Simulation summary

- hydroxylated monoclinic ZrO2(-111), with 4.5 bridging OH per nm², surface Zr atom (bonded to 6 O, and to N of the adsorbate; 1.5 Å below the adsorbate-free surface's top heavy atom) beside the adsorbed product of the step O-Zr(NMe2)3* + H2O → O-Zr(NMe2)2(OH)* + HNMe2 (earlier: Zr(NMe2)4 binds at O-H and loses NMe2 as HNMe2), coverage 0.75 per nm²: PBEsol ΔSCF on r2SCAN+rVV10 geometries (remark: its lab check passed, but had no case like this; its calibration, in a metal, may not carry over; the product may have lower forms; less sure for a transition metal in a compound) zirconium 3d5/2 ionisation energy referred to the adsorbate-free surface's vacuum level after calibration against a single measured line 185.70 eV